Calculated properties

According to PBEsol ΔSCF on r²SCAN+rVV10 geometries, a Sn atom (in Cl2Sn; bonded to 2 Cl, and to 2 O of the surface) of the adsorbed product of the step O-H* + O-SnCl3* → (O)2SnCl2* + HCl (earlier: SnCl4 binds at O-H and loses Cl as HCl) on amorphous SiO2 with 4.1 OH per nm² (coverage 0.69 per nm²) (remark: its lab check passed, but had no case like this; one small patch, and a learned potential made the glass; the surface is metastable, as it has a lower form; its calibration, in a metal, may not carry over; the product may have lower forms) has an EB(Sn 3d5/2) (adsorbate-free surface E_vac = 0, calibrated to one experimental line) of 493.80 eV.